gallium monoarsenide (F-43m, cubic), recoiling As atom, 4-fold coordinated by Ga, 144 atoms in the cell, 0 K, knock-on direction ≈3° from [-1-1-1] and 3° from an outward bond vector, Ga atom 2.5 Å ahead and 0.1 Å off that line, one run with recoil energy 10.9 eV
functional: r²SCAN molecular dynamics
PKA kinetic energy at t = 61.81 fs: 1.11 eV
PKA kinetic energy at t = 89.45 fs: 0.46 eV
PKA kinetic energy at t = 136.28 fs: 0.03 eV
PKA kinetic energy at t = 203.78 fs: 0.04 eV
PKA kinetic energy at t = 301.28 fs: 0.04 eV
PKA kinetic energy at t = 451.28 fs: 0.50 eV

monoclinic ZrO2 (P21/c), Rh on Zr's site
functional: DFT (r2SCAN)
Bader charge of the Rh atom in charge state +4: 1.98 e
Bader charge of the Rh atom in charge state +2: 1.99 e
Bader charge of the Rh atom in charge state +1: 1.83 e
Bader charge of the Rh atom in charge state 0: 1.68 e
Bader charge of the Rh atom in charge state -1: 1.41 e
Bader charge of the Rh atom in charge state -3: 0.64 e

diamond cubic elemental silicon (Fd-3m, cubic), interstitial Si (Si_i), charge -1, spin 1/2, about C2v symmetry, nucleus: Si with 4 Si at 2.34 to 2.35 Å, 3.98 Å from the atom with the most spin, mean of 4 alike
functional: DD-PBE0 on HSE06 geometries
remark: probably depends on the cell's size; sensitive to the k-mesh
Voronoi spin population of the atom: 0.009 electrons

CHNH* → CH* + NH* on Si-terminated tetragonal MoSi2(112)
functional: harmonic transition-state theory on optB88-vdW//rev-vdW-DF2
remark: the same calculation in rev-vdW-DF2 missed its lab check on barriers
base-10 logarithm of the forward reaction rate constant in s⁻¹ at 200 °C: 5.6
base-10 logarithm of the forward reaction rate constant in s⁻¹ at 300 °C: 6.9
base-10 logarithm of the forward reaction rate constant in s⁻¹ at 400 °C: 7.8

low-density amorphous structure of InGaZnO4 at 5.53 grams per cubic centimetre, Ga atom (bonded to 4 O; 3.59 Å from the defect) at an O vacancy (charge 0; the missing O was bonded to 1 In, 1 Ga and 2 Zn; nearest metals Ga at 1.6 Å, Zn at 1.8 Å, In at 2.2 Å, Zn at 2.6 Å and Ga at 3.5 Å)
functional: DFT (r2SCAN)
remark: such values missed their lab check; a learned potential made the glass
⁷¹Ga quadrupole coupling constant (C_Q): 13.9 MHz
quadrupolar asymmetry parameter η_Q: 0.59

the reaction BH2OC(CH3)(CHC(CH3)(O))* → BHOC(CH3)(CHC(CH3)(O))* + H* on Ni(111)
functional: harmonic transition-state theory on optB88-vdW//rev-vdW-DF2
remark: the same calculation in rev-vdW-DF2 missed its lab check on barriers
base-10 logarithm of the forward reaction rate constant in s⁻¹ at 200 °C: 13.0
base-10 logarithm of the forward reaction rate constant in s⁻¹ at 300 °C: 13.1
base-10 logarithm of the forward reaction rate constant in s⁻¹ at 400 °C: 13.1
common logarithm of the rate constant of the back reaction in s⁻¹ per site, at 300 °C and unit coverages: 8.5
log10 of the reactive uptake coefficient per gas-surface collision at T = 300 °C: 0.0

gas-phase reaction As(OMe)3 + H2O → As(OH)(OMe)2 + MeOH
functional: ωB97M-V//PBE0-D3(BJ)
remark: not checked against measurements; the barrier from the reactants' complex may be much higher
ΔH‡ (298 K), one step, relative to separated reactants: 96.6 kJ/mol
Δ‡G (one step, 298 K, 1 bar, from separated reactants): 145 kJ/mol
Δ‡G (one step, 500 K, 1 bar, from separated reactants): 178 kJ/mol
Δ‡G (one step, 700 K, 1 bar, from separated reactants): 210 kJ/mol

rutile TiO2 with 2 Bi for Ti and 1 O vacancy in 16 formula units, lowest arrangement found, stress-free, space group Cm, the ideal rutile cell's axes a ≤ b
functional: DFT-LDA
remark: not checked against measurements; the rutile cell can't hold a distortion that may lower it; undoped rutile TiO2 comes out much too soft; includes local shifts around the defects
average Ti polar off-centering along a: 0.018 Å
average polar displacement of Ti along b: 0.018 Å
average c-axis polar displacement of titanium atoms: 0.013 Å